- AlBaO₆PbTa in F-43m: revPBE mean electron mass 0.45 electron masses
- Zn4SSeTe2 in Pmm2: GGA-PBE mean electron mass 0.10 electron masses
- Bi2O2IBr in Pmn21: LDA mean electron mass 0.52 electron masses
- ordered CdAl₁.₅Ga₀.₅Se₄ in C2: LDA mean electron mass 0.16 electron masses
- Al₅As₆Ga₂P in Cm: GGA-PBEsol (remark: doubtful) mean electron mass 0.09 electron masses
- ordered AlAs₀.₂₅Sb₀.₇₅ in P-43m: r²SCAN mean electron mass 0.18 electron masses
- ordered Cd₀.₅Zn₀.₅SnO₃ in R3: AM05 mean electron mass 0.17 electron masses
- La6Ag2SiGeS14 in P3: GGA-PBEsol mean electron mass 0.95 electron masses
- HfSn2S6 in C2/m, sheet, 2 layers: PBE+D3(BJ) mean electron mass 0.61 electron masses
- Cl₂Cu₂P₂W in Fmm2: r²SCAN+SOC mean electron mass 1.23 electron masses
- Li₂N₂O₅S in C2: LDA mean electron mass 1.58 electron masses
- Ga3Al2PSbAs3 in Cm: GGA-PBE mean electron mass 0.05 electron masses
- AgCl₂Na in P4/mmm: r²SCAN mean electron mass 0.32 electron masses
- ordered Cd₀.₂₅Hg₀.₂₅Zn₀.₅S in Pm: GGA-PBEsol mean electron mass 0.10 electron masses
- ordered MoSe₀.₇₅S₀.₂₅Te, 2D form: GGA-PBE mean electron mass 0.71 electron masses
- MoWS6 in P4cc: rev-vdW-DF2 mean electron mass 0.38 electron masses
- K₅Sb₃Sr₂ in I4/mmm: r²SCAN mean electron mass 0.20 electron masses
- ordered Sn₀.₅Si₀.₅O₂ in P2: GGA-PBE mean electron mass 0.53 electron masses
- ordered HfSnTe₀.₅S₁.₅Se₂ in P1: r²SCAN mean electron mass 0.57 electron masses
- Ga₂InN₆Sc₂Y in C2: GGA-PBE mean electron mass 0.21 electron masses
- AlAs₂Ga₂P in P3m1: GGA-PBEsol mean electron mass 0.07 electron masses
- O₃PdSe in P2₁/m: rev-vdW-DF2 mean electron mass 1.80 electron masses
- BiO₂ScSe in Cmcm: LDA mean electron mass 0.52 electron masses
- AlB₃Ga₂P₆ in Cm: GGA-PBE (remark: doubtful) mean electron mass 0.33 electron masses
- Hf4TeS7, sheet: GGA-PBEsol mean electron mass 0.32 electron masses
- ordered In₀.₅Sc₀.₅N in Pmmn: GGA-PBE mean electron mass 0.23 electron masses
- OS₂Sb₂ in C2/m: optB88-vdW mean electron mass 0.38 electron masses
- ordered GaTe₀.₂₅Se₀.₂₅S₀.₅, 2D form: GGA-PBE mean electron mass 0.19 electron masses
- HfSSe in P2/m: rev-vdW-DF2 mean electron mass 0.40 electron masses
- ordered Mg₀.₅Zn₀.₅SiAs₂ in I-4: PBEsol+SOC (remark: doubtful) mean electron mass 0.15 electron masses
- ordered W₀.₅Mo₀.₅SSe in Pm, 2D form, 2 layers: PBE+D3(BJ) (remark: doubtful) mean electron mass 0.80 electron masses
- ordered Mg₀.₅Cd₀.₂₅Zn₀.₂₅O in Pmm2: r²SCAN mean electron mass 0.28 electron masses